DFT results

r²SCAN predicts that barium molybdenum sulfide (Ba3MoS6) [#2] has a volume of 32.1 Å³/atom.

r²SCAN gives platinum iridium oxide (PtIr2O6) [#136] a volume of 10.7 Å³/atom.

r²SCAN+rVV10 predicts that wurtzite mercuric selenide has a density of 8.00 g/cm³, a cohesive energy of 1.95 eV/atom and a states at Fermi level of 0.007 per eV per atom. In experiments on HgSe (F-43m), the cohesive energy is 344 kJ/mol (heats of formation). In experiments on HgSe (tiemannite, F-43m), the density is 8.266 g/cm³.

r²SCAN gives GdNbSiN4 [#33] (remark: the magnetic order is undecided) a largest atomic moment of 6.89 μB, a magnetisation of 0.81 T and a lead of parallel spins over the best other order of 0.0 meV per magnetic atom.